Simulation summary

* zinc-blende GaAs, complex formed by a tellurium atom occupying an arsenic lattice site and a silicon atom occupying an arsenic lattice site, Cs-symmetric defect, net charge 0: PBEsol at r²SCAN's lattice mean distance from Si to 4 Ga neighbours (for the defect's Si, 64-site cell, one k-point) 2.366 Å